Compound	Space group	Case	Theory	Hf donor level below the conduction band minimum (HSE06) [eV]	E$_A$ − E$_{VBM}$ of the defect (HSE06) [eV]	Depth of the deepest CTL from the closest band edge (HSE06 hybrid functional) [eV]
rhombohedral Ga$_3$P$_6$N$_{13}$	R3m, rhombohedral	Hf substitutional on Ga	the study of a defect in HSE06 (with r²SCAN's lattice and size correction)	0.97	3.91	0.97